Q: What does r²SCAN give for Hf6NO (R-3, #148)?
A: The density of states within about 0.4 eV of the Fermi level is 0.476 states/eV per atom.

Q: What does rVV10 give for C3H3N7S3 (P-1, #2) (remark: doubtful)?
A: The electron effective mass is 1.27 electron masses.

Q: What does GGA-PBEsol give for CoV (Pm-3m) (+0.5% uniaxial strain along [110])?
A: The density of states within about 0.2 eV of the Fermi level is 1.083 states/eV per atom, the mean Fermi velocity is 2.566 10⁵ m/s, the spin polarisation near the Fermi level is 67.44 %, the largest spin moment on one atom is 1.178 μB, the magnetocrystalline anisotropy (positive for an easy axis) is 0.001 meV/atom and the magnetocrystalline anisotropy per volume (positive for an easy axis) is 0.007 MJ/m³.

Q: What does MACE-MPA-0 (machine-learned potential) give for NbAg3SeTe3 (Ima2, #46) (Cm site ordering, fraction of unlike pairs = 42%)?
A: The volume is 33 Å³ per atom.